Calculated properties

Sn$_{3}$RhY$_{3}$Ge$_{2}$ (space group P$\bar{6}$2m) | r²SCAN | interband ε$_{2}$ at 0.5 eV 67 | interband ε$_{2}$ at 0.75 eV 46 | interband ε$_{2}$ at 1 eV 30 | interband ε$_{2}$ at 1.25 eV 20 | interband ε$_{2}$ at 1.5 eV 20 | interband ε$_{2}$ at 2 eV 21